Computed values

With r2SCAN+rVV10, we obtain for C₄Hf₃Ti (#65) a density of states within about 0.2 eV of the Fermi level of 0.123 states/eV per atom. Calculations on SnTi (#191) with DFT (r2SCAN) yield a density of states within about 0.2 eV of the Fermi level of 0.510 states/eV per atom, a spin polarisation near the Fermi level of 1.90 %, a largest spin moment on one atom of 0.762 μB, a Drude plasma energy (mean over directions) of 3.142 eV, a Drude plasma energy (in the basal plane) of 3.370 eV and a Drude plasma energy (along c) of 2.625 eV. With hybrid DFT (HSE06), we obtain for PdAg7 (Fm-3m) (on the lattice of PdZn7) a density of states within about 0.2 eV of the Fermi level of 0.184 states/eV per atom. With DFT (LDA), we obtain for NiSi (nickel monosilicide) (#59) (under +3% shear between [010] and [100]) a density of states within about 0.2 eV of the Fermi level of 0.274 states/eV per atom, a mean Fermi velocity of 5.885 10⁵ m/s, an energy relative to the unstrained cell of 4.170 meV/atom and a shear stress of 4.009 GPa.